DFT results

α-Al<sub>2</sub>O<sub>3</sub> [R-3c], C<sub>i</sub> defect / DD-RSH-CAM (remark: a lower state may be missing; this method missed its lab check) / maximum stable charge state 4 e / minimum stable charge state -2 e
alpha-GeSe [Pnma], Ta on Ge's site, with the pure elements as reservoirs / r²SCAN+rVV10 with HSE06 band edges (remark: not checked against measurements) / formation energy with the Fermi level at midgap 1.10 eV / thermodynamically stable charge state at E<sub>F</sub> = E<sub>VBM</sub> + E<sub>g</sub>/2 0.00 e